Q: What does HSE06 at r2SCAN's lattice give for Ta replacing Hf next to H in an interstitial position (Ta(Hf)–Hᵢ) in hafnium oxide in No. 29 (charge 0, C1 symmetry, local vibrational mode: the 2nd highest of 3)?
A: The harmonic frequency is 1295 cm⁻¹.

Task: estimate the ωB97M(2) with measured sublimation enthalpies and rev-vdW-DF2's formation energy of the solid result for the reaction TiCl₄(g) + 3 SiH₃CH₃(g) → TiSi(s) + 2 SiCl₂(g) + 3 H₂(g) + 3 CH₄(g) (remark: the same calculation in ωB97M-V missed its lab check).
Answer: enthalpy change of the reaction at 298 K 1.72 eV

Task: estimate the HSE06 on r2SCAN geometries result for an O atom (bonded to 2 In and 1 Ga; 3.62 Å from the defect) at interstitial H (charge -1; as H on metal; nearest metals In at 1.9 Å, In at 1.9 Å, In at 2.4 Å, In at 3.1 Å and In at 3.2 Å) in amorphous ternary oxide containing indium and gallium in a mole ratio of 3 to 1 (remark: such values missed their lab check; a learned potential made the glass; usually not the lowest form at this charge).
Answer: electric quadrupole coupling constant C_Q of the O-17 nucleus 5.25 MHz

Task: estimate the r2SCAN molecular dynamics result for one impact of a neutral 25 eV Ar atom on reconstructed amorphous SiO₂ with F (0° incidence (along the normal), aimed 0.1 Å from the top Si atom, passing an F 0.8 Å above the top at 0.89 Å and an Si 0.4 Å below the top at 0.10 Å, slab temperature 0 K, depths from the uppermost host atom, positive into the slab) (remark: one trajectory, not a mean; a learned potential made the glass).
Answer: instantaneous projectile kinetic energy (t = 1.2 fs) 25.01 eV, instantaneous projectile kinetic energy (t = 7.1 fs) 24.89 eV, instantaneous projectile kinetic energy (t = 13.1 fs) 23.40 eV, instantaneous projectile kinetic energy (t = 19.5 fs) 15.96 eV, instantaneous projectile kinetic energy (t = 21 fs) 13.92 eV and instantaneous projectile kinetic energy (t = 28.3 fs) 8.32 eV

Task: estimate the DFT-r2SCAN result for Cl in an interstitial position (Clᵢ) in polar orthorhombic zirconia.
Answer: shortest Cl–Zr separation, defect charge -4 2.42 angstrom

Q: What does harmonic transition-state theory on RPBE//rev-vdW-DF2 give for the elementary step SiHCl₃* → SiHCl₂* + Cl* on the Co/Si-terminated CoSi(100) surface precovered by 2.6 acac nm⁻² (1.56 nm² cell, acac: acetylacetonate) (remark: a lower path may have been missed; DFT didn't follow the whole path)?
A: The common logarithm of the rate constant of the back reaction in s⁻¹ per site, at 300 °C and unit coverages is -5.8 and the log10 of the probability of reaction per impinging gas molecule at 300 °C, provided the layer does not block it is -23.8.

Task: estimate the DFT-r2SCAN result for cleavage fracture on a (111) plane decorated with Al_Cu substitutional defects in copper in No. 225 (Al coverage 6.03 atoms nm⁻² or 1 per 3 primitive 1×1 cells, no net cell charge, cleavage through a 2.06 Å interlayer gap, Al on the relaxed free surface after separation).
Answer: workfunction (of the face with Al) 4.80 eV

Q: What does binary-encounter-Bethe (BEB) theory on G0W0 levels//ωB97X-D3(BJ) give for gaseous GaMe3(SMe2) (name: (dimethyl sulfide)trimethylgallium) (remark: not checked against measurements)?
A: The electron energy at the peak of the ionisation cross section is 70 eV.